Q: What does DFT-PBE give for CeScSbH (space group I4/mmm)?
A: The formation energy per atom is -0.76 eV atom⁻¹.

Q: What does r²SCAN+rVV10 give for Sr2ThP2 (space group R-3m)?
A: The formation energy per atom is -1.31 eV atom⁻¹.

Task: estimate the DFT-r2SCAN result for Na3Sr2IrO6 (space group C2/m).
Answer: formation energy per atom -1.92 eV atom⁻¹

Task: estimate the r²SCAN+rVV10 result for GeBrCl (space group R-3).
Answer: formation energy per atom -0.71 eV atom⁻¹

Q: What does r²SCAN+rVV10 give for LiGaI3 (space group P63/mcm)?
A: The formation energy per atom is -0.84 eV atom⁻¹.

Task: estimate the DFT-PBE result for Ag2MoS4 (space group I-42m).
Answer: formation energy per atom -0.32 eV atom⁻¹

Q: What does r²SCAN+U give for iron orthovanadate (space group I-4)?
A: The formation energy per atom is -2.01 eV atom⁻¹.
When FeVO4 (P-1) is measured, the formation enthalpy is -277.72 kcal/mol, or -2.0072 eV/atom (298 K).

Task: estimate the DFT-r2SCAN result for Mg7Si3Te (space group R3m).
Answer: formation energy per atom -0.25 eV atom⁻¹

Q: What does DFT-r2SCAN give for LiRhGeO4 (space group Imma)?
A: The formation energy per atom is -1.68 eV atom⁻¹.

Q: What does HSEsol give for NbS4 (space group C2)?
A: The formation energy per atom is -0.79 eV atom⁻¹.

Task: estimate the r²SCAN+rVV10 result for ruthenium triiodide (space group Pmmn).
Answer: formation energy per atom -0.14 eV atom⁻¹
Experiment gives RuI3 (phase not stated) a formation enthalpy of -65.7 kJ/mol (298 K).

Q: What does r²SCAN+rVV10 give for RbCrO2 (space group R-3m)?
A: The formation energy per atom is -2.09 eV atom⁻¹.

Q: What does DFT-r2SCAN give for InGaTe5 (space group I-4)?
A: The formation energy per atom is -0.31 eV atom⁻¹.

Q: What does r²SCAN+rVV10 give for P3BrCl14 (space group I4/m)?
A: The formation energy per atom is -0.80 eV atom⁻¹.

Q: What does r²SCAN+U give for NiCoMnF6 (space group P-31c)?
A: The formation energy per atom is -2.50 eV atom⁻¹.

Task: estimate the DFT-r2SCAN result for La2AgGaO6 (space group R-3).
Answer: formation energy per atom -2.36 eV atom⁻¹

Task: estimate the DFT-r2SCAN result for TaReCo2B2 (space group Pmn21) (treated as non-magnetic).
Answer: formation energy per atom -0.47 eV atom⁻¹

Q: What does DFT-r2SCAN give for CuZnBS3 (space group C2221)?
A: The formation energy per atom is -0.59 eV atom⁻¹.

Task: estimate the DFT-r2SCAN result for TiMnSn4 (space group P4/nbm).
Answer: formation energy per atom -0.07 eV atom⁻¹

Task: estimate the r²SCANh result for SrGeO3 (space group Pm-3m).
Answer: formation energy per atom -2.45 eV atom⁻¹

Task: estimate the r²SCAN+U+rVV10 result for KNi2CrF8 (space group C2/m).
Answer: formation energy per atom -2.63 eV atom⁻¹

Q: What does DFT-r2SCAN give for Sn2GeSbAs (space group P-3m1)?
A: The formation energy per atom is 0.02 eV atom⁻¹.

Q: What does DFT-PBE give for Ta5ReOs4 (space group R-3m) (treated as non-magnetic)?
A: The formation energy per atom is -0.26 eV atom⁻¹.

Q: What does r²SCAN+U give for Co2PtCl6 (space group P-3m1)?
A: The formation energy per atom is -0.79 eV atom⁻¹.

Task: estimate the HSEsol result for KAgCdS2 (space group Cmme).
Answer: formation energy per atom -0.73 eV atom⁻¹

Q: What does r²SCAN+rVV10 give for Ag3PS4 (space group C2)?
A: The formation energy per atom is -0.24 eV atom⁻¹.

Task: estimate the DFT-r2SCAN result for CoRh2Zn (space group Fm-3m).
Answer: formation energy per atom -0.21 eV atom⁻¹

Q: What does DFT-r2SCAN give for LuPdAs (space group P-62m)?
A: The formation energy per atom is -1.23 eV atom⁻¹.

Q: What does r²SCANh give for Ti3O3N2 (space group Cmcm)?
A: The formation energy per atom is -2.65 eV atom⁻¹.

Q: What does DFT-r2SCAN give for LiBaSb (space group P63/mmc)?
A: The formation energy per atom is -1.15 eV atom⁻¹.

Q: What does DFT-r2SCAN give for LuZrPt2Pb (space group P42/mnm) (no spin)?
A: The formation energy per atom is -1.03 eV atom⁻¹.

Q: What does DFT-r2SCAN give for YRhAs (space group P-62m)?
A: The formation energy per atom is -1.23 eV atom⁻¹.